## Zr$_{5}$Ti$_{3}$Co$_{2}$Ag$_{6}$ (space group I4mm)
r2SCAN+rVV10 results
D(E) averaged from about 0.4 eV below to about 0.4 eV above E$_{F}$: 0.898 states/eV per atom
spin polarization ratio near the Fermi energy: 19.43 %
largest atomic spin magnetic moment: 1.431 μB

## Y$_{2}$CuSe (space group R$\bar{3}$m), Hf$_{\mathrm{Y}}$ defect, 1 in 14
DFT (r2SCAN) results
D(E) averaged from about 0.4 eV below to about 0.4 eV above E$_{F}$: 0.656 states/eV per atom